DFT results

Compound; Case; Theory; Remark; ⁶⁷Zn C_Q [MHz]; Quadrupolar asymmetry parameter η_Q
InGaZnO4 in the amorphous phase; "Zn atom (with a share of the trapped electrons; neighbours O at 1.96 and 2.00 Å; nearest metal Ga at 2.49 Å; 1.65 Å from the defect) at an O vacancy (charge 0; the missing O was bonded to 2 Ga and 2 Zn; nearest metals Ga at 1.4 Å, Zn at 1.6 Å, Zn at 2.3 Å, Ga at 2.4 Å and Zn at 3.5 Å)"; LAK on r²SCAN geometries; "such values missed their lab check; a learned potential made the glass"; 38.6; 0.69